Calculations on the (100) surface plane of Na5Cl3Br2 (space group C2/m, No. 12) (film 9.1 angstroms in thickness) with BLYP yield an EA of 1.3 eV.
With GGA-PBEsol, we obtain for the (11-20) surface plane of In3PAsSb (space group P3m1, No. 156) (film 4.4 angstroms in thickness) an EA of 3.6 eV.
Calculations on the (001) surface plane of SnGeO4 (space group P2/c, No. 13) (film 7.6 angstroms in thickness) with PBE+D3(BJ) yield an EA of 6.5 eV.
With GGA-PBE, we obtain for the (010) surface plane of hafnium titanate (HfTiO4) (space group P2_1/m, No. 11) (film 3.6 angstroms in thickness) an EA of 4.0 eV.